Computed values

| Crystal | Symmetry | System | Method | Remark | Result |
|---|---|---|---|---|---|
| Ga₅Al₃Se₄S₄ | P3m1 | point defect P_S (site 1 of 4), 1 out of 12 | rVV10 | doubtful | net spin moment of the cell 0.124 μB; largest spin moment on one atom 0.028 μB |
| TiRu₅Si₄ | P4/mmm | point defect Zn_Si (site 2 of 2), 1 out of 16 | r²SCAN | doubtful | substitution energy 0.4 eV |
| ScZrTi₂P₂ | I4mm | neutral point defect Tiᵢ, 30-atom supercell | r²SCAN+D3(BJ) | - | density of states within about 0.4 eV of the Fermi level 0.707 states/eV per atom |
| LiZrPtGa | F-43m | neutral point defect Ga_Zr, 32-atom supercell | BLYP | - | calculated widest gap near the Fermi level 0.376 eV; calculated gap between filled and empty levels 0.000 eV |
| La₂PdGe₂ | C2/m | - | HSE | - | calculated band gap 0.0 eV |
| ordered InTe₀.₅Se₀.₅ | P-3m1 | two-dimensional structure, 2-layer stack | TASK | - | electron affinity 3.9 eV |
| Rb5CuBi2 | R-3m | - | r²SCAN | - | volume 42 Å³ per atom |
| KRhO₂ | R-3m | point defect Co_Rh, 1 out of 7 | HSE | - | calculated widest gap near the Fermi level 3.067 eV; calculated gap between filled and empty levels 3.067 eV |